Crystal  Symmetry  System  Theory  Result
Cr3Ni  Pm-3n  -  LDA  average DOS within approximately ±0.2 eV of the Fermi level 1.380 states/eV per atom
C₁₈Cl₁₂  No. 15  -  SOGGA11-X  theoretical band gap Eg 4.27 eV
Sc₅Ge₃  No. 193  -1.5% equibiaxial strain in (0001)  PET-OMAD-S (machine-learned potential)  V/N 19.1 Å³ per atom
La₂ZrO₂  No. 139  -  r2SCAN+SOC  average DOS within approximately ±0.2 eV of the Fermi level 1.442 states/eV per atom